First-principles data

hybrid DFT (HSE06) run on sapphire (Al2O3), Pt at an interstitial site (Pt(i)), ground-state configuration along the migration path (remark: depends on the cell's size; a rival form or path lies close; not checked against measurements) finished: relaxation volume (charge 0) = 24.7 Å³
LAK with a full core hole on r²SCAN geometries run on amorphous ternary oxide containing indium and zinc in a mole ratio of 5 to 1, O atom (neighbours In at 2.10 Å (which has 5 O), In at 2.18 Å (5 O), In at 2.33 Å (6 O)), sample from quench run 1, no defects, structurally rearranged to lower energy, line broadening of 1 eV, absolute energy scale set by the measured peak of ZnO (remark: not checked against measurements; a learned potential made the glass) finished: peak cross-section of the O K-edge absorption (1st of 3 peaks) = 1.02 Mb, peak cross-section of the O K-edge absorption (2nd of 3 peaks) = 0.62 Mb, peak cross-section of the O K-edge absorption (3rd of 3 peaks) = 0.37 Mb
LAK with a full core hole on r²SCAN geometries run on amorphous In-Ga-Zn-O (In:Ga:Zn = 1:4:1), mean spectrum of 64 random O atoms, non-defective, convolved with a 1 eV broadening function, energies calibrated using the peak observed for ZnO (remark: such values missed their lab check; a learned potential made the glass) finished: onset of the O K-edge absorption (where the cross-section reaches 0.25 Mb) = 532.36 eV, centroid of the O K-edge absorption (over 528 to 548 eV) = 538.69 eV, peak energy of the O K-edge absorption (the only peak) = 534.9 eV
ωB97M-V//ωB97X-D3(BJ) run on gas-phase dissociation SeMePh⁺ → SeMe + Ph⁺ (remark: not checked against measurements) finished: dissociation energy at 0 K = 3.49 eV